Relaxed structures from a DFT study of these cases:
- the Si-C pair (Si on Ru's site and interstitial C) in Ru (P63/mmc); 96-site supercell
- Si on Ru's site in Ru (P63/mmc); 96-site supercell
- interstitial C in Ru (P63/mmc); 96-site supercell

They can include metastable forms, forms that only their symmetry keeps from distorting, and reference structures, such as a clean host or a free molecule. Many lattices were held, and may come from another functional. Learned potentials proposed many of the starting structures, and made any amorphous part.

A supercell with Si in place of Ru (95 Ru and 1 Si atoms), relaxed in r2SCAN:
96
Lattice="10.8325 0 0 -5.4162 9.3812 0 0 0 12.8055" pbc="T T T"
Si 0 1.564 1.067
Ru 2.718 1.576 1.067
Ru 5.416 1.561 1.067
Ru 8.115 1.576 1.067
Ru -1.37 3.911 1.067
Ru 1.37 3.911 1.067
Ru 4.058 3.906 1.067
Ru 6.774 3.906 1.067
Ru -2.706 6.255 1.067
Ru 0 6.253 1.067
Ru 2.706 6.255 1.067
Ru 5.416 6.259 1.067
Ru -4.068 8.585 1.067
Ru -1.355 8.6 1.067
Ru 1.355 8.6 1.067
Ru 4.068 8.585 1.067
Ru 1.346 0.786 3.203
Ru 4.062 0.783 3.202
Ru 6.77 0.783 3.202
Ru 9.487 0.786 3.203
Ru 0 3.118 3.203
Ru 2.711 3.129 3.204
Ru 5.416 3.127 3.204
Ru 8.121 3.129 3.204
Ru -1.355 5.472 3.202
Ru 1.355 5.472 3.202
Ru 4.062 5.473 3.204
Ru 6.771 5.473 3.204
Ru -2.709 7.817 3.202
Ru 0 7.818 3.202
Ru 2.709 7.817 3.202
Ru 5.416 7.814 3.204
Ru 0 1.564 5.323
Ru 2.711 1.565 5.336
Ru 5.416 1.563 5.339
Ru 8.122 1.565 5.336
Ru -1.356 3.91 5.336
Ru 1.356 3.91 5.336
Ru 4.059 3.907 5.336
Ru 6.773 3.907 5.336
Ru -2.707 6.255 5.339
Ru 0 6.254 5.334
Ru 2.707 6.255 5.339
Ru 5.416 6.258 5.336
Ru -4.062 8.597 5.336
Ru -1.354 8.6 5.334
Ru 1.354 8.6 5.334
Ru 4.062 8.597 5.336
Ru 1.354 0.782 7.47
Ru 4.063 0.782 7.47
Ru 6.769 0.782 7.47
Ru 9.479 0.782 7.47
Ru 0 3.127 7.47
Ru 2.704 3.125 7.47
Ru 5.416 3.127 7.47
Ru 8.128 3.125 7.47
Ru -1.355 5.473 7.47
Ru 1.355 5.473 7.47
Ru 4.062 5.472 7.47
Ru 6.77 5.472 7.47
Ru -2.708 7.817 7.47
Ru 0 7.818 7.47
Ru 2.708 7.817 7.47
Ru 5.416 7.822 7.47
Ru 0 1.564 9.617
Ru 2.711 1.565 9.604
Ru 5.416 1.563 9.601
Ru 8.122 1.565 9.604
Ru -1.356 3.91 9.604
Ru 1.356 3.91 9.604
Ru 4.059 3.907 9.604
Ru 6.773 3.907 9.604
Ru -2.707 6.255 9.601
Ru 0 6.254 9.606
Ru 2.707 6.255 9.601
Ru 5.416 6.258 9.604
Ru -4.062 8.597 9.604
Ru -1.354 8.6 9.606
Ru 1.354 8.6 9.606
Ru 4.062 8.597 9.604
Ru 1.346 0.786 11.737
Ru 4.062 0.783 11.738
Ru 6.77 0.783 11.738
Ru 9.487 0.786 11.737
Ru 0 3.118 11.737
Ru 2.711 3.129 11.736
Ru 5.416 3.127 11.736
Ru 8.121 3.129 11.736
Ru -1.355 5.472 11.738
Ru 1.355 5.472 11.738
Ru 4.062 5.473 11.736
Ru 6.771 5.473 11.736
Ru -2.709 7.817 11.738
Ru 0 7.818 11.738
Ru 2.709 7.817 11.738
Ru 5.416 7.814 11.736

A supercell with Si in place of Ru and interstitial C (1 C, 95 Ru and 1 Si atoms), relaxed in r2SCAN:
97
Lattice="10.8325 0 0 -5.4162 9.3812 0 0 0 12.8055" pbc="T T T"
C 0 0.056 0.085
Ru 2.736 1.589 1.082
Ru 5.416 1.553 1.066
Ru 8.097 1.589 1.082
Ru -1.378 3.92 1.071
Ru 1.378 3.92 1.071
Ru 4.056 3.906 1.065
Ru 6.777 3.906 1.065
Ru 5.416 6.219 1.087
Ru -2.703 6.252 1.066
Ru 0 6.25 1.071
Ru 2.704 6.252 1.066
Ru -3.966 8.538 1.105
Ru 3.966 8.538 1.105
Ru -1.361 8.59 1.069
Ru 1.361 8.59 1.069
Si 0 1.783 1.184
Ru 1.348 0.793 3.195
Ru 4.064 0.781 3.206
Ru 6.769 0.781 3.206
Ru 9.485 0.793 3.195
Ru 2.713 3.13 3.207
Ru 5.416 3.125 3.198
Ru 8.119 3.13 3.207
Ru 0 3.154 3.245
Ru -1.358 5.472 3.209
Ru 1.358 5.472 3.209
Ru 4.059 5.466 3.208
Ru 6.773 5.466 3.208
Ru -2.698 7.81 3.228
Ru 0 7.818 3.205
Ru 2.698 7.81 3.228
Ru 5.416 7.816 3.224
Ru 0 1.565 5.318
Ru 2.71 1.567 5.333
Ru 5.416 1.566 5.337
Ru 8.123 1.567 5.333
Ru 4.063 3.907 5.334
Ru 6.769 3.907 5.334
Ru -2.706 6.253 5.343
Ru 0 6.256 5.338
Ru 2.706 6.253 5.343
Ru 5.416 6.255 5.332
Ru -4.063 8.6 5.337
Ru -1.351 8.602 5.339
Ru 1.351 8.602 5.339
Ru 4.063 8.6 5.337
Ru -1.363 3.917 5.353
Ru 1.363 3.917 5.353
Ru 1.354 0.784 7.467
Ru 4.067 0.784 7.467
Ru 6.766 0.784 7.467
Ru 9.478 0.784 7.467
Ru 0 3.133 7.47
Ru 2.708 3.131 7.464
Ru 5.416 3.129 7.472
Ru 8.125 3.131 7.464
Ru -1.354 5.478 7.475
Ru 1.354 5.478 7.475
Ru 4.063 5.472 7.467
Ru 6.77 5.472 7.467
Ru -2.705 7.817 7.468
Ru 0 7.819 7.471
Ru 2.705 7.817 7.468
Ru 5.416 7.824 7.47
Ru 0 1.575 9.592
Ru 2.722 1.578 9.572
Ru 5.416 1.562 9.601
Ru 8.111 1.578 9.572
Ru -1.359 3.91 9.603
Ru 1.359 3.91 9.603
Ru 4.058 3.913 9.603
Ru 6.774 3.913 9.603
Ru -2.707 6.253 9.596
Ru 0 6.256 9.61
Ru 2.707 6.253 9.596
Ru 5.416 6.25 9.578
Ru -4.055 8.599 9.591
Ru -1.349 8.6 9.599
Ru 1.349 8.6 9.599
Ru 4.055 8.599 9.591
Ru 1.425 0.825 11.712
Ru 4.052 0.784 11.735
Ru 6.78 0.784 11.735
Ru 9.407 0.825 11.712
Ru 0 3.132 11.737
Ru 2.711 3.118 11.733
Ru 5.416 3.127 11.733
Ru 8.122 3.118 11.733
Ru -1.357 5.467 11.736
Ru 1.357 5.467 11.736
Ru 4.069 5.48 11.736
Ru 6.764 5.48 11.736
Ru -2.677 7.798 11.716
Ru 0 7.82 11.737
Ru 2.677 7.798 11.716
Ru 5.416 7.76 11.725

A supercell with Si in place of Ru and interstitial C (1 C, 95 Ru and 1 Si atoms), relaxed in r2SCAN:
97
Lattice="10.8325 0 0 -5.4162 9.3812 0 0 0 12.8055" pbc="T T T"
Si 0 1.512 1.036
Ru -1.439 3.851 1.031
Ru 1.439 3.851 1.031
Ru -2.74 6.275 1.047
Ru 2.74 6.275 1.047
Ru 0 6.359 1.023
Ru 2.728 1.577 1.066
Ru 5.416 1.562 1.064
Ru 8.104 1.577 1.066
Ru 4.054 3.904 1.066
Ru 6.778 3.904 1.066
Ru 5.416 6.257 1.068
Ru -4.067 8.589 1.069
Ru -1.349 8.598 1.066
Ru 1.349 8.598 1.066
Ru 4.067 8.589 1.069
C 0 4.7 2.133
Ru 1.347 0.784 3.21
Ru 4.06 0.782 3.203
Ru 6.772 0.782 3.203
Ru 9.485 0.784 3.21
Ru 0 3.015 3.202
Ru 2.738 3.111 3.219
Ru 5.416 3.13 3.203
Ru 8.094 3.111 3.219
Ru -1.442 5.525 3.244
Ru 1.442 5.525 3.244
Ru 4.055 5.478 3.205
Ru 6.777 5.478 3.205
Ru -2.71 7.811 3.203
Ru 2.71 7.811 3.203
Ru 5.416 7.813 3.209
Ru 0 7.852 3.221
Ru 0 1.552 5.345
Ru 2.712 1.563 5.34
Ru 5.416 1.564 5.334
Ru 8.121 1.563 5.34
Ru 4.064 3.906 5.341
Ru 6.768 3.906 5.341
Ru 5.416 6.255 5.338
Ru -4.059 8.598 5.341
Ru -1.356 8.604 5.34
Ru 1.356 8.604 5.34
Ru 4.059 8.598 5.341
Ru -1.361 3.903 5.351
Ru 1.361 3.903 5.351
Ru -2.722 6.262 5.369
Ru 0 6.264 5.354
Ru 2.722 6.262 5.369
Ru 1.355 0.78 7.475
Ru 4.065 0.782 7.469
Ru 6.768 0.782 7.469
Ru 9.477 0.78 7.475
Ru 0 3.123 7.467
Ru 2.708 3.122 7.47
Ru 5.416 3.126 7.47
Ru 8.124 3.122 7.47
Ru -1.357 5.474 7.471
Ru 1.357 5.474 7.471
Ru 4.065 5.472 7.475
Ru 6.767 5.472 7.475
Ru -2.709 7.819 7.474
Ru 0 7.821 7.471
Ru 2.709 7.819 7.474
Ru 5.416 7.821 7.47
Ru 0 1.561 9.614
Ru 2.712 1.562 9.597
Ru 5.416 1.563 9.602
Ru 8.12 1.562 9.597
Ru -1.359 3.908 9.601
Ru 1.359 3.908 9.601
Ru 4.062 3.906 9.602
Ru 6.771 3.906 9.602
Ru -2.711 6.256 9.602
Ru 0 6.255 9.602
Ru 2.711 6.256 9.602
Ru 5.416 6.258 9.606
Ru -4.064 8.595 9.604
Ru -1.356 8.601 9.602
Ru 1.356 8.601 9.602
Ru 4.064 8.595 9.604
Ru 1.348 0.784 11.733
Ru 4.06 0.781 11.735
Ru 6.772 0.781 11.735
Ru 9.485 0.784 11.733
Ru 0 3.113 11.713
Ru 2.722 3.118 11.71
Ru 5.416 3.128 11.733
Ru 8.11 3.118 11.71
Ru -1.362 5.474 11.722
Ru 1.362 5.474 11.722
Ru 4.066 5.473 11.731
Ru 6.766 5.473 11.731
Ru -2.714 7.823 11.733
Ru 0 7.831 11.709
Ru 2.714 7.823 11.733
Ru 5.416 7.814 11.74

A supercell with Si in place of Ru and interstitial C (1 C, 95 Ru and 1 Si atoms), relaxed in r2SCAN:
97
Lattice="10.8325 0 0 -5.4162 9.3812 0 0 0 12.8055" pbc="T T T"
Si 0.041 1.587 1.12
Ru 2.715 1.575 1.068
Ru 5.407 1.569 1.094
Ru 8.112 1.59 1.091
Ru -1.368 3.916 1.071
Ru 1.367 3.909 1.068
Ru 4.059 3.907 1.071
Ru 6.773 3.913 1.075
Ru 2.708 6.244 1.094
Ru -2.706 6.256 1.061
Ru -0.002 6.25 1.072
Ru 5.421 6.255 1.075
Ru -4.063 8.584 1.071
Ru -1.359 8.6 1.072
Ru 1.349 8.596 1.085
Ru 4.079 8.576 1.091
Ru 1.349 0.781 3.209
Ru 4.056 0.784 3.203
Ru 6.768 0.784 3.203
Ru 9.487 0.787 3.203
Ru -0.003 3.123 3.209
Ru 2.71 3.128 3.202
Ru 5.414 3.13 3.208
Ru 8.122 3.134 3.205
Ru -1.356 5.472 3.2
Ru 1.353 5.466 3.203
Ru 4.063 5.469 3.208
Ru 6.774 5.475 3.206
Ru -2.709 7.817 3.2
Ru -0.003 7.816 3.201
Ru 2.709 7.815 3.203
Ru 5.421 7.812 3.205
Ru 0.003 1.565 5.315
Ru 2.711 1.567 5.339
Ru 5.411 1.565 5.337
Ru 8.122 1.568 5.335
Ru -1.354 3.914 5.336
Ru 1.358 3.91 5.339
Ru 4.058 3.906 5.337
Ru 6.769 3.911 5.331
Ru 2.707 6.249 5.337
Ru -2.707 6.255 5.34
Ru -0.002 6.252 5.329
Ru 5.418 6.252 5.331
Ru -4.057 8.597 5.336
Ru -1.357 8.599 5.329
Ru 1.351 8.598 5.333
Ru 4.065 8.595 5.335
Ru 9.487 0.787 7.446
Ru 8.129 3.14 7.429
Ru -0.011 7.811 7.441
Ru 5.43 7.815 7.429
Ru 1.357 0.782 7.463
Ru 4.059 0.783 7.464
Ru 6.761 0.784 7.45
Ru 0.002 3.129 7.463
Ru 2.705 3.125 7.474
Ru 5.412 3.131 7.466
Ru -1.351 5.472 7.469
Ru 1.353 5.469 7.464
Ru 4.063 5.467 7.466
Ru 6.768 5.471 7.467
Ru -2.707 7.82 7.469
Ru 2.706 7.808 7.45
Ru 0.026 1.578 9.599
Ru 2.711 1.56 9.605
Ru 5.386 1.579 9.583
Ru 8.127 1.667 9.558
Ru -1.364 3.903 9.607
Ru 1.353 3.913 9.605
Ru 4.062 3.909 9.604
Ru 6.78 3.907 9.601
Ru 2.707 6.22 9.583
Ru -2.708 6.254 9.596
Ru 0.002 6.264 9.605
Ru 5.419 6.263 9.601
Ru -4.072 8.594 9.607
Ru -1.345 8.596 9.605
Ru 1.276 8.554 9.568
Ru 4.153 8.55 9.558
C 8.167 0.025 10.683
Ru 1.343 0.783 11.733
Ru 4.066 0.788 11.74
Ru -0.004 3.117 11.733
Ru 2.712 3.129 11.738
Ru 5.416 3.121 11.738
Ru -1.351 5.472 11.736
Ru 1.361 5.472 11.74
Ru 4.057 5.475 11.738
Ru 6.768 5.471 11.737
Ru -2.707 7.82 11.736
Ru 6.687 0.831 11.775
Ru 9.561 0.829 11.838
Ru 8.121 3.165 11.756
Ru 2.709 7.721 11.775
Ru -0.026 7.803 11.756
Ru 5.447 7.796 11.756

A supercell with Si in place of Ru and interstitial C (1 C, 95 Ru and 1 Si atoms), relaxed in r2SCAN:
97
Lattice="10.8325 0 0 -5.4162 9.3812 0 0 0 12.8055" pbc="T T T"
Ru 5.313 1.514 1.025
Ru 8.272 1.54 1.044
Ru -1.339 3.935 1.046
Ru 4.028 3.921 1.048
Ru 6.773 4.005 1.024
Ru 1.354 8.564 1.048
Si 0.027 1.566 1.06
Ru 2.72 1.57 1.067
Ru 1.365 3.907 1.067
Ru -2.713 6.251 1.065
Ru 0.001 6.26 1.068
Ru 2.711 6.259 1.067
Ru 5.426 6.253 1.067
Ru -4.075 8.586 1.065
Ru -1.357 8.609 1.066
Ru 4.069 8.584 1.065
C 6.777 2.333 2.11
Ru 6.772 0.685 3.236
Ru 1.343 0.79 3.203
Ru 4.032 0.765 3.222
Ru 9.523 0.76 3.231
Ru -0.007 3.123 3.204
Ru 2.716 3.134 3.206
Ru 5.337 3.173 3.239
Ru 8.21 3.18 3.244
Ru -1.355 5.465 3.203
Ru 1.355 5.471 3.205
Ru 4.061 5.464 3.204
Ru 6.771 5.503 3.224
Ru -2.707 7.816 3.202
Ru 0.007 7.824 3.203
Ru 2.702 7.821 3.202
Ru 5.412 7.811 3.205
Ru 0.005 1.563 5.33
Ru 2.705 1.565 5.341
Ru 1.354 3.909 5.338
Ru -2.709 6.259 5.344
Ru -0.003 6.256 5.335
Ru 2.708 6.256 5.34
Ru 5.414 6.261 5.342
Ru -4.062 8.597 5.332
Ru -1.359 8.596 5.34
Ru 4.063 8.592 5.342
Ru 5.408 1.558 5.356
Ru 8.131 1.56 5.353
Ru -1.344 3.916 5.365
Ru 4.047 3.913 5.363
Ru 6.772 3.915 5.351
Ru 1.353 8.584 5.366
Ru 1.353 0.779 7.469
Ru 4.058 0.781 7.471
Ru 6.767 0.779 7.471
Ru 9.481 0.78 7.47
Ru 0.002 3.127 7.474
Ru 2.7 3.126 7.473
Ru 5.413 3.127 7.472
Ru 8.128 3.126 7.471
Ru -1.355 5.477 7.472
Ru 1.353 5.474 7.468
Ru 4.058 5.474 7.473
Ru 6.768 5.475 7.471
Ru -2.711 7.817 7.47
Ru -0.003 7.815 7.473
Ru 2.705 7.813 7.475
Ru 5.417 7.822 7.469
Ru 0.003 1.563 9.609
Ru 2.705 1.565 9.6
Ru 5.415 1.56 9.602
Ru 8.123 1.564 9.602
Ru -1.354 3.912 9.601
Ru 1.355 3.913 9.601
Ru 4.056 3.908 9.605
Ru 6.773 3.908 9.602
Ru -2.707 6.258 9.597
Ru 0.001 6.254 9.606
Ru 2.705 6.253 9.602
Ru 5.414 6.259 9.6
Ru -4.063 8.596 9.606
Ru -1.358 8.597 9.602
Ru 1.352 8.597 9.609
Ru 4.062 8.591 9.595
Ru 1.341 0.788 11.733
Ru 4.047 0.774 11.707
Ru 6.776 0.778 11.729
Ru 9.496 0.779 11.7
Ru 0.004 3.119 11.73
Ru 2.704 3.131 11.728
Ru 5.408 3.13 11.718
Ru 8.133 3.133 11.717
Ru -1.351 5.478 11.729
Ru 1.354 5.472 11.743
Ru 4.059 5.475 11.73
Ru 6.77 5.486 11.706
Ru -2.709 7.816 11.737
Ru -0.001 7.815 11.734
Ru 2.71 7.814 11.734
Ru 5.414 7.811 11.732
